AgF4La (R-3m), (11-20) slab, slab thickness = 8.3 Å | HSE06@PBE | CBM depth below vacuum 2.36 eV
AsHgK (P6_3/mmc), (11-20) slab, slab thickness = 9.0 Å | r2SCAN | CBM depth below vacuum 2.94 eV
Ga2NP (P3m1), (11-20) slab, slab thickness = 5.3 Å | PBE | CBM depth below vacuum 4.44 eV
monoclinic Ge2In2O7, (110) slab, slab thickness = 15.9 Å | PBEsol | CBM depth below vacuum 5.92 eV
CaF2 (Fm-3m), (111) surface, 12.6 Å film | HSE06@PBE | CBM depth below vacuum 1.08 eV
NaHS, (100) film, about 11 Å thick (on the ordered crystal's own axes), with K for the outermost Na | PBEsol | CBM depth below vacuum 1.11 eV
Al2AsSb (R3m), (11-20) slab, slab thickness = 6.3 Å | r2SCAN+rVV10 | CBM depth below vacuum 4.97 eV
O4SiSn (Pc), (010) slab, slab thickness = 16.0 Å | HSE06@PBE | CBM depth below vacuum 5.15 eV
rhombohedral Bi2Se3 (R-3m), 2D sheet, 2-layer slab | HSE06 | CBM depth below vacuum 4.98 eV
MgAl2N2 (R-3m), (11-20) surface, 9.1 Å film | SCAN | CBM depth below vacuum 3.15 eV
GaInMgO4 (R3m), (11-20) slab, slab thickness = 6.7 Å | PBE | CBM depth below vacuum 4.08 eV
Sb2SrZn2 (P-3m1), (11-20) slab, slab thickness = 9.1 Å | PBEsol | CBM depth below vacuum 3.12 eV
LiRbS (P4/nmm), (100) slab, slab thickness = 6.5 Å | PBE | CBM depth below vacuum 1.50 eV
HfS3Sn (Pnma), (010) slab, slab thickness = 5.5 Å | PBEsol | CBM depth below vacuum 4.25 eV
2H-Ge, (10-10) slab, H-passivated thin film, t = 3.5 Å | PBE | CBM depth below vacuum 2.87 eV
BiSbSnTe4 (R3m), 2D sheet, 2-layer slab | r2SCAN+rVV10 (remark: doubtful) | CBM depth below vacuum 4.34 eV
Bi2Sb2Se3Te3 (Cm), (010) slab, slab thickness = 4.2 Å | HSE06@PBE | CBM depth below vacuum 3.25 eV
Ge2Si (Imma), (100) slab, H-passivated thin film, t = 7.9 Å | PBEsol | CBM depth below vacuum 3.39 eV
BiO4Ta (I4_1/amd), (110) slab, slab thickness = 5.3 Å | PBEsol | CBM depth below vacuum 4.35 eV
AsNbPTa (Imm2), (010) slab, slab thickness = 3.4 Å | PBEsol | CBM depth below vacuum 4.83 eV
BrInSb2Se4, 2D sheet | rev-vdW-DF2 | CBM depth below vacuum 4.55 eV
HfO4Zr (Pmmn), (100) slab, slab thickness = 7.1 Å | PBE | CBM depth below vacuum 2.40 eV
Sc2TiSiO7 (Cm), (010) surface, 8.8 Å film | PBEsol | CBM depth below vacuum 2.49 eV
MoO6W (Pm), 2D sheet, layer number N = 1 | LDA (remark: doubtful) | CBM depth below vacuum 7.37 eV